ωB97X-D3(BJ) gives gaseous ZnMe(SiMe3)⁺ (doublet, cation of: methyl(trimethylsilyl)zinc) a zero-point energy EZP of 3.990 eV.

ωB97X-D3(BJ) gives gaseous Zr(NEtMe)3⁺ (singlet, rearranged, cation of: tris(ethylmethylamido)zirconium) a zero-point energy EZP of 9.068 eV.